Computed values

baddeleyite-type TiO2 in P21/c, +1% uniaxial strain along [010]
functional: mBEEF
remark: doubtful
mean electron mass: 2.04 electron masses
expt.: unstrained TiO2 (anatase, I41/amd): electron mass = 1 m_e (smallest effective mass, slightly oxygen-deficient)

Ti3Pd2PtIn3 in P-62m, +3.6% uniaxial strain along [0001], other dimensions held
functional: DFT-PBEsol
calculated band gap: 0.00 eV

Pt2Co3In3 in P-62m
functional: DFT (r2SCAN)
density of states within about 0.2 eV of the Fermi level: 0.519 states/eV per atom
spin polarisation near the Fermi level: -15.99 %
largest spin moment on one atom: 1.782 μB

Zr2Ni12Si7 in P-3
functional: DFT (r2SCAN)
energy of formation: -0.65 eV per atom

GdSb2O4Cl in P4/mmm
functional: DFT (r2SCAN)
elastic Debye temperature: 342.9 K

GeBiSbTe4, atomically thin sheet
functional: DFT-PBEsol
energy of formation: -0.11 eV per atom

Cs3RbOI2 in Immm
functional: hybrid DFT (HSE06)
volume: 46.4 Å³ per atom

Zn3SnO in Pm-3m
functional: DFT (r2SCAN)
volume: 15.7 Å³ per atom

carbon diselenide in Pbcn
functional: HSE06+D3
remark: doubtful
mean electron mass: 1.25 electron masses

Pb3CdS2Se2 in R3m, -2.25% biaxial strain in the (11-20) plane
functional: hybrid DFT (HSE06)
lattice constant a: 4.157 Å
lattice constant c: 40.25 Å
density: 7.725 g/cm³
mean distance to the nearest neighbour: 2.843 Å
shortest distance from Pb to its first shell of neighbours: 2.893 Å
longest distance from Pb to its first shell of neighbours: 3.045 Å

chromium orthovanadate in C2/m, on the lattice of NiVO4
functional: hybrid DFT (HSE06)
calculated band gap: 2.09 eV
expt.: unstrained CrVO4 (phase II): band gap = 2.6 eV

SrAuAs in P-6m2, -2.4% biaxial strain in the (0001) plane
functional: TM
density of states within about 0.2 eV of the Fermi level: 0.300 states/eV per atom
mean Fermi velocity: 4.212 10⁵ m/s
energy relative to the unstrained cell: 18.38 meV/atom
mean in-plane stress, positive in tension: -5.146 GPa

Cd3HgSe4 in R3m
functional: PET-MAD-S 1.6 (machine-learned potential)
bulk modulus: 48 GPa

Xe in Fm-3m
functional: MS2
hole mass (harmonic mean over directions): 2.167 m_e

MgZn5SeTe5 in P3m1
functional: PET-OMat-S (machine-learned potential)
bulk modulus: 42 GPa

ditungsten pentoxide in C2/c, -3% biaxial strain in the (001) plane, other dimensions held
functional: hybrid DFT (HSE06)
energy relative to the unstrained cell: 29.21 meV/atom
mean in-plane stress, positive in tension: -13.72 GPa